- pristine iridium (111) substrate, surface Ir atom (bonded to H and 9 Ir, and to Si of the adsorbate; 0.2 Å above the adsorbate-free surface's top heavy atom) beside reacted SiH2(NHtBu)2 (split into C8H20N2Si (on Ir) and 2 × H (on Ir)), surface concentration Γ = 0.63 nm⁻²: PBEsol ΔSCF on r2SCAN+rVV10 geometries (remark: its lab check passed, but had no case like this; other products may be lower) Ir 4f7/2 BE (vs. EF, one-point calibration to experiment) 60.57 eV, Ir 4f7/2 binding energy shift relative to the substrate peak -0.24 eV